According to DFT (r2SCAN), Cr8FeSe16Zn3 (R3m) has a V_zz(Fe) of -14.3 ×10²¹ V/m² and a η_Q(Fe) of 0.04. According to DFT (r2SCAN), La2OPt2Sc2 (I4/mmm) has a L* (CIELAB colour) of 77, a redness (a*) of -7, a CIELAB b* (+ yellow, − blue) of 17 and a chroma (C*_ab) of 18. According to DFT (r2SCAN), AuGe4Ir3Y2 (P-4m2) has a bare intraband plasma frequency ħω_p of 4.25 eV, a smallest principal Drude plasma energy ħω_p of 2.20 eV, a ħω of the lowest plasmon of 18.12 eV, a plasmonic FOM (−Re ε/Im ε) at 633 nm of 0.44, a solar absorptivity of the opaque material of 42 % and a luminous transmittance of a 10 nm thick film of 42 %. According to r2SCAN+rVV10, C20H32O2Si4 (P-1) has a mean atomic volume of 9.5 Å^3/atom. According to DFT (r2SCAN), AsCaPSrZn (Cmc21) has an occupation n_3p per P atom of 4.9 and an occupied P 3p band centre relative to the VBM of -1.95 eV. At the r2SCAN+rVV10 level, AuLa2ScTe5 (Cmc21) shows a V_zz(Sc) of -1.37 ×10²¹ V/m², a η_Q(Sc) of 0.64, a magnitude of e²qQ/h at the Sc site of 7.27 MHz and a highest Sc NQR frequency of 1.49 MHz. According to DFT (r2SCAN), Al2HfZn (P4/mmm) has a C11 of 228 GPa, a C12 of 65.3 GPa, a C13 of 58.5 GPa, a C33 of 225 GPa, a C44 of 86.6 GPa and a C66 of 95.1 GPa. At the DFT (r2SCAN) level, BaGdO6SbSr (P-1) shows an effective valence band density of states (300 K) of 1.2e+20 cm⁻³, an E(VB) − E(VB−1) in the spin channel of the valence-band maximum of 0.01 eV and an absolute energy difference between the majority- and minority-spin VBMs of 0.03 eV. At the r2SCAN+rVV10 level, At3Ba6Bi2Sb (C2/m) shows a mean Bader atomic volume of barium of 32.0 Å3, a mean Bader atomic volume of bismuth of 62.7 Å3, a mean Bader atomic volume of antimony of 60.6 Å3 and a mean Bader atomic volume of astatine of 62.9 Å3. According to DFT (r2SCAN), CmO(OH) (P21/m) has a d_NN(O–H) of 0.96 Å and a Cm–O nearest-neighbor distance of 2.34 Å. According to DFT (r2SCAN), HfNa3Se6V2 (C2/m) has a V_zz(Hf) of 6.76 ×10²¹ V/m², a η_Q(Hf) of 0.04, a magnitude of e²qQ/h at the Hf site of 551 MHz, a highest Hf NQR frequency of 118 MHz, a V_zz(V) of -4.55 ×10²¹ V/m² and a η_Q(V) of 0.63. At the r2SCAN + spin-orbit coupling level, Pt2Ti5V (P-4m2) shows an orbital moment per V atom (M ∥ c) of -0.047 Bohr magnetons and a vanadium orbital moment m_orb for S ∥ a of -0.017 Bohr magnetons. At the r2SCAN+rVV10 level, AsCl4P3Sr8 (R-3m) shows a d_NN(Sr–P) of 2.99 Å, a d_NN(Sr–As) of 3.02 Å and a d_NN(Sr–Cl) of 3.19 Å. According to DFT (r2SCAN), Cr3Na2NbSe8 (P2/m) has an a-axis hole mass m_h,a of 0.28 mₑ, a hole effective mass along b of 0.38 mₑ and an effective mass of holes in the c direction of 29 mₑ. At the DFT (r2SCAN) level, Al5La2Pt4 (Fmmm) shows a bare intraband plasma frequency ħω_p of 3.68 eV, a smallest principal Drude plasma energy ħω_p of 2.99 eV, a ħω of the lowest plasmon of 15.37 eV, a solar absorptivity of the opaque material of 42 %, a luminous transmittance of a 10 nm thick film of 28 % and a hyperbolic window width of 0.00 eV. According to hybrid DFT (HSE06), H3SeTl (P21/c) has a calculated E_g of 2.83 eV. At the DFT (r2SCAN) level, Ta2NbAlB8 (P6/mmm) shows a free-carrier plasma frequency of 6.01 eV, a root-mean-square Fermi velocity of 7.28 ×10⁵ m/s, a ρ_0 × λ of 10.5 ×10⁻¹⁶ Ω m², a min. plasma freq. of 5.01 eV, a highest plasma frequency ω_p in any direction of 6.44 eV and a ρλ product along the best axis of 8.87 ×10⁻¹⁶ Ω m². According to r2SCAN+rVV10, C6H16N2O6 (P21) has an incompressibility of 22 GPa. According to DFT (r2SCAN), Y3Ir2PdIn3 (P-62m) has an interband ε_2 averaged over 800–2500 nm of 36. According to DFT (r2SCAN), B2CoHf2 (P4/mbm) has a Co magnetic moment of 1.50 Bohr magnetons. At the DFT (r2SCAN) level, Mg11PdY (C2/m) shows a C44 of 41.8 GPa, a C55 of 29.9 GPa, a C66 of 23.3 GPa, a C15 of 2.8 GPa, a C25 of -4.9 GPa and a C35 of -0.4 GPa. At the DFT (r2SCAN) level, AgAl6 (P-1) shows an occupation n_4d per Ag atom of 9.7, a silver 4d band centre (filled states only, Fermi level at zero) of -6.06 eV, an occupation n_3p per Al atom of 2.1 and an aluminum 3p band centre (filled states only, Fermi level at zero) of -4.49 eV. According to DFT (r2SCAN), Pt2InSn (Pmmn) has a d_NN(Pt–Sn) of 2.72 Å and a d_NN(Pt–In) of 2.77 Å. According to r2SCAN+rVV10, BrFORa2 (P3m1) has a m* of holes parallel to the (001) plane of 6.7 mₑ and an effective mass of holes in the c direction of 11 mₑ. At the DFT (r2SCAN) level, Bi2MgO6Zr (R3) shows an average Bi Bader charge of 1.91 e, an average Mg Bader charge of 1.76 e, an average Zr Bader charge of 2.62 e and an average O Bader charge of -1.37 e. According to DFT (r2SCAN), Mg3InGa8 (P3m1) has a spectral reflectance R(λ) at 450 nm of 88 %, a spectral reflectance R(λ) at 550 nm of 87 %, a spectral reflectance R(λ) at 633 nm of 85 % and a spectral reflectance R(λ) at 650 nm of 85 %. At the DFT (r2SCAN) level, AlCrMn2 (P4/mmm) (remark: elastically unstable) shows a ρ of 5.48 g/cm^3. According to hybrid DFT (HSE06), NPdSr (P42/mmc) has a calculated E_g of 0.00 eV. At the DFT (r2SCAN) level, CoRhTi4 (P4/mmm) shows an incompressibility of 155 GPa. At the r2SCAN+rVV10 shifted to the HSE06 gap level, PPdS (Pbcn) shows a refractive index along the a axis at 589 nm of 3.46, a refractive index for 589 nm light polarised parallel to the b-axis of 4.34 and a refractive index along the c axis at 589 nm of 4.28. According to r2SCAN+U, Li3O6TiV2 (P-1) has a magnitude of e²qQ/h at the V site of 5.08 MHz and a highest V NQR frequency of 1.08 MHz. According to DFT (r2SCAN), AlNi4Pt (C2/m) has a Pt magnetic moment of 0.12 Bohr magnetons.